DFT results

Compound; Space group; System; Functional; Remark; CQ(⁶⁹Ga) [MHz]; Local spin population from Voronoi analysis [electrons]
GaN; -; V(N)–Mn(Ga), charge +2, spin 3/2, about Cs symmetry, nucleus: Ga with 4 N at 1.93 to 1.95 Å, 3.24 Å from the atom with the most spin, mean of 2 alike; r²SCAN on HSE06 geometries; may be spin-contaminated; -6.42; 0.015
β-Ga2O3; C2/m; Zn on Ga's site next to interstitial H, charge +1, spin 1/2, on the Ga site with 4 O at a mean 1.84 Å, about C1 symmetry, nucleus: Ga with 4 O at 1.81 to 1.86 Å, 3.3 Å from the atom with the most spin; r²SCAN on HSE06 geometries; -; -24.4; -0.002